{"compound": "YSc4CuS8", "space_group": "R3m", "system": "P substituting for S (next to 1 Cu and 3 Sc), 1 in 16", "method": "BEEF-vdW", "remark": "doubtful: it includes the strain energy of another functional's geometry", "substitution energy [eV]": 2.65}
{"compound": "monoclinic MoVSe2Te2", "space_group": "Pm, monoclinic", "system": "atomically thin sheet, N = 3 layers", "method": "rVV10", "magnetic moment [μB per atom]": 0.13}
{"compound": "B1 ZnO", "system": "Zr substitutional on Zn (Zr(Zn)), sublattice concentration 1/27", "method": "PET-OMat-S+D3(BJ) (machine-learned potential)", "substitution energy [eV]": -2.55}
{"compound": "monoclinic NbMo3S2Se6", "space_group": "Cm, monoclinic", "system": "neutral S on the Se site (S(Se)) (site 2 of 6), 24-atom simulation cell, with respect to the elemental phases", "method": "PET-OMat-S (machine-learned potential)", "remark": "doubtful: it includes the strain energy of another functional's geometry", "formation energy [eV]": -0.37}
{"compound": "CrMoAs2", "space_group": "Pmc21", "system": "(110) surface, 8.7 Å film", "method": "SevenNet-0 (machine-learned potential)", "surface energy [J/m²]": 0.84}
{"compound": "tetragonal Y2PdAu3Al4", "space_group": "P-4m2, tetragonal", "method": "r²SCAN", "density of states within about 0.4 eV of the Fermi level [states/eV per atom]": 0.441}
{"compound": "orthorhombic BaSr2AlO", "space_group": "Pmmm, orthorhombic", "system": "neutral missing O atom (v(O)), 30-atom simulation cell, with respect to the elemental phases", "method": "DFT-LDA", "formation energy [eV]": 7.07}
{"compound": "trigonal BaRhBiO6", "space_group": "P312, trigonal", "method": "r2SCAN+D3(BJ)", "theoretical widest gap near the Fermi level [eV]": 1.168, "theoretical gap between filled and empty levels [eV]": 0.079}
{"compound": "Gd2Ni12As7", "space_group": "P-6", "system": "Y substituting for Gd (15-fold site), 1 in 4", "method": "GGA-PBEsol", "substitution energy [eV]": 0.00}
{"compound": "orthorhombic CaMg2S3", "space_group": "Immm, orthorhombic", "system": "neutral missing Ca atom (v(Ca)), cell size N_atoms = 30", "method": "SCAN+rVV10", "remark": "doubtful: the moment doesn't fit the electron count, so bands are partly filled on this k-mesh", "net spin moment of the cell [μB]": 1.37, "largest spin moment on one atom [μB]": 0.116}
{"compound": "orthorhombic Li9Sb2As", "space_group": "Immm, orthorhombic", "method": "GGA-PBEsol", "longitudinal speed of sound in a polycrystal [km/s]": 4.763, "transverse speed of sound in a polycrystal [km/s]": 3.004, "elastic Debye temperature [K]": 389.8}
{"compound": "orthorhombic Ca2CdAsBi(100) surface", "space_group": "Cmc21, orthorhombic", "system": "6.7 Å thick", "method": "DFT-LDA", "electron affinity [eV]": 4.08}
{"compound": "orthorhombic Ni5AuSn2", "space_group": "Ama2, orthorhombic", "system": "neutral Sn on the Au site (Sn(Au)), cell size N_atoms = 48", "method": "vdW-DF2", "density of states within about 0.4 eV of the Fermi level [states/eV per atom]": 0.641}
{"compound": "orthorhombic Ni2AuZn(100) surface", "space_group": "Pmmn, orthorhombic", "system": "6.4 Å thick", "method": "HSE", "remark": "doubtful: it includes the strain energy of another functional's geometry", "surface energy [J/m²]": 1.39}
{"compound": "orthorhombic Sr2CaAu", "space_group": "Cmcm, orthorhombic", "system": "Y substitutional on Ca (Y(Ca)), sublattice concentration 1/6", "method": "LAK", "remark": "doubtful: it includes the strain energy of another functional's geometry", "substitution energy [eV]": 0.50}
{"compound": "tetragonal MgAg2TiSe4", "space_group": "I-4, tetragonal", "method": "optB86b-vdW", "remark": "doubtful: it includes the strain energy of another functional's geometry", "formation energy [eV per atom]": -0.67}
{"compound": "monoclinic Pd3InSn(100) surface", "space_group": "C2/m, monoclinic", "system": "4.9 Å thick", "method": "r²SCAN", "work function [eV]": 4.57}
{"compound": "Fe2Pd6Ag", "system": "(001)-cut slab, thickness ≈ 8 Å, indices referred to the ordered cell", "method": "rev-vdW-DF2", "work function [eV]": 4.60}
{"compound": "TaWGeSi3", "space_group": "P4mm", "method": "r²SCAN", "lattice constant a [Å]": 3.267, "lattice constant c [Å]": 8.064}
{"compound": "orthorhombic Ti2Cr2GaS8", "space_group": "Imm2, orthorhombic", "method": "r²SCAN", "lattice constant a [Å]": 7.024, "lattice constant b [Å]": 7.087, "lattice constant c [Å]": 9.859}
{"compound": "orthorhombic Ta3Nb4N7", "space_group": "Amm2, orthorhombic", "system": "C substitutional on N (C(N)) (site 1 of 7), 7.14% C substitution", "method": "HSE12", "density of states within about 0.4 eV of the Fermi level [states/eV per atom]": 0.145}
{"compound": "Cd2SSe", "space_group": "Pmmn", "system": "neutral Se-on-S antisite, 32-atom cell, from the pure elements", "method": "PET-OMAD-S (machine-learned potential)", "formation energy [eV]": 0.17}
{"compound": "rhombohedral LaBiAl2O6", "space_group": "R32, rhombohedral", "system": "Pb substitutional on Bi (Pb(Bi)), sublattice concentration 1/4", "method": "r2SCAN+rVV10", "theoretical widest gap near the Fermi level [eV]": 2.723, "theoretical gap between filled and empty levels [eV]": 0.271}
{"compound": "tetragonal Pt5Pd2Zn", "space_group": "I4/mmm, tetragonal", "system": "Au substitutional on Pt (Au(Pt)) (next to 8 Pt and 4 Zn), sublattice concentration 1/25", "method": "DFT-LDA", "density of states within about 0.4 eV of the Fermi level [states/eV per atom]": 1.012}